DFT results

According to PBEsol ΔSCF on r2SCAN+rVV10 geometries, a surface Ta atom (bonded to 10 Ta, and to N of the adsorbate; 0.3 Å above the adsorbate-free surface's top heavy atom) beside intact adsorbed SiMe3(NMe2) on bare Ta(110) slab (0.81 nm⁻² coverage) (remark: its lab check passed, but had no case like this) has a BE(Ta 4f7/2) relative to the Fermi edge with single-line experimental calibration of 22.28 eV and a Ta 4f7/2 CLS relative to the substrate component of 0.71 eV.